DFT results

L12 PdPt3 (111) surface, 6.9 Å thick film / DFT-PBE / mean distance to the nearest neighbour: 2.781 Å / distance between the film's outermost nuclei: 4.820 Å / shortest distance between two atoms: 2.777 Å
matlockite-type BaFCl (100) surface, 11.1 Å thick film / DFT-PBE / mean distance to the nearest neighbour: 2.796 Å / distance between the film's outermost nuclei: 9.023 Å / shortest distance between two atoms: 2.536 Å
vanadium platinum silicide (VPtSi) [F-43m], (110)-oriented surface, 8.2 Å thick film / DFT-PBEsol / mean distance to the nearest neighbour: 2.440 Å / distance between the film's outermost nuclei: 6.201 Å / shortest distance between two atoms: 2.363 Å
GeSiN2O [Cc], (010) surface, 11.3 Å film / DFT-PBEsol / mean distance to the nearest neighbour: 1.689 Å / distance between the film's outermost nuclei: 9.988 Å / shortest distance between two atoms: 1.620 Å
SnO2 (tin dioxide) [P3_121], (0001)-oriented surface, 12.5 Å thick film / DFT-PBEsol / mean distance to the nearest neighbour: 1.959 Å / distance between the film's outermost nuclei: 9.804 Å / shortest distance between two atoms: 1.923 Å
iron nickel boride (FeNiB2) [Pmn2_1], (100)-oriented surface, 6.1 Å thick film / DFT-PBE (remark: doubtful) / mean distance to the nearest neighbour: 1.926 Å / distance between the film's outermost nuclei: 4.658 Å / shortest distance between two atoms: 1.787 Å
Al2O3 [P3121], (0001) surface, 8.3 Å film / DFT-PBEsol / mean distance to the nearest neighbour: 1.711 Å / distance between the film's outermost nuclei: 6.784 Å / shortest distance between two atoms: 1.669 Å
monoclinic zirconium dioxide (010) surface [P2_1/c], 5.2 Å thick film / DFT-PBE / mean distance to the nearest neighbour: 1.974 Å / distance between the film's outermost nuclei: 4.144 Å / shortest distance between two atoms: 1.928 Å
vacancy-ordered double perovskite cesium hexabromostannate (111) surface [Fm-3m], 12.5 Å thick film / DFT-PBEsol / mean distance to the nearest neighbour: 2.871 Å / distance between the film's outermost nuclei: 9.273 Å / shortest distance between two atoms: 2.613 Å
WMo3 [C2/m], (100) surface, 4.4 Å film / DFT-r2SCAN / mean distance to the nearest neighbour: 2.571 Å / distance between the film's outermost nuclei: 2.088 Å / shortest distance between two atoms: 2.571 Å
In2SeS [Cm], free-standing 2D crystal, 1 monolayer / PBE+D3(BJ) / mean distance to the nearest neighbour: 2.569 Å / height between the outermost atoms: 5.475 Å / lattice constant a: 3.951 Å / lattice constant b: 6.833 Å
NiSbS (nickel antimony sulfide) [P2_13], (001)-oriented surface, 11.7 Å thick film / DFT-r2SCAN / mean distance to the nearest neighbour: 2.382 Å / distance between the film's outermost nuclei: 10.54 Å / shortest distance between two atoms: 2.280 Å